The In_Cu defect (12-fold site) in eta-Ti3Cu3O (substitution level 1/12) was studied in r²SCAN, where its lattice parameter a equals 11.26 Å, its average distance from the impurity site to the 12 nearest atoms equals 2.732 Å and its per-atom volume change ΔV/V0 equals 2.769 %.
Within r²SCAN, the Al_Ga defect (site 2 of 2) in In2GaN3 (space group R3, No. 146) (substitution level 1/8) is found to have a lattice parameter a of 5.919 Å, a lattice parameter c of 16.66 Å, an average distance from the impurity site to the 4 nearest atoms of 1.935 Å and a per-atom volume change ΔV/V0 of -0.354 %.
NaLiS (space group P4/nmm) was studied in r²SCAN, where its lattice parameter a equals 4.011 Å and its lattice parameter c equals 6.495 Å. Measurements on it find a = 4.026, c = 6.495 Å (anti-PbFCl).
Within PBEsol, Ca6VO8 (space group Fm-3m, No. 225) is found to have a lattice parameter a of 9.333 Å.
Within r²SCAN, the Cu_Mo defect (site 1 of 2) in β-MgMoO4 (space group C2/m, No. 12) (substitution level 1/4) is found to have a lattice parameter a of 10.71 Å, a b of 8.700 Å, a lattice parameter c of 6.952 Å, an average distance from the impurity site to the 4 nearest atoms of 1.789 Å and a per-atom volume change ΔV/V0 of -3.468 %.
As substituting for Al in Ti4AlN3 (space group P63/mmc) (25% As) was studied in r²SCAN, where its lattice parameter a equals 3.003 Å, its lattice parameter c equals 22.97 Å, its average distance from the impurity site to the 12 nearest atoms equals 2.791 Å and its per-atom volume change ΔV/V0 equals -0.370 %.
Within r²SCAN, the Fe_Pd defect (8-fold site) in CoPd3Se6 (space group R-3, No. 148) (substitution level 1/12) is found to have a lattice parameter a of 6.365 Å, a lattice parameter c of 16.76 Å, an average distance from the impurity site to the 8 nearest atoms of 2.649 Å and a per-atom volume change ΔV/V0 of -0.628 %.
Within r²SCAN, Ti3Si5C8 (space group Pm) is found to have a lattice parameter a of 5.506 Å, a b of 3.164 Å and a lattice parameter c of 10.43 Å.